{"compound": "In2Cu", "space_group": "Fm-3m", "system": "on the lattice of AuIn2", "method": "r2SCAN", "remark": "without LO-TO splitting", "highest Γ-point phonon frequency [1/cm]": 110}
{"compound": "ordered GeS0.5Se0.5", "system": "ultrathin sheet", "method": "PBE", "E_vac − E_CBM [eV]": 3.4}
{"compound": "Bi2As4Se6Te3", "system": "ultrathin sheet", "method": "r2SCAN", "ionization energy [eV]": 5.8}
{"compound": "ordered AlP0.5As0.5", "space_group": "R3m", "method": "PET-OMat-S (machine-learned potential)", "remark": "without LO-TO splitting", "highest Γ-point phonon frequency [1/cm]": 408}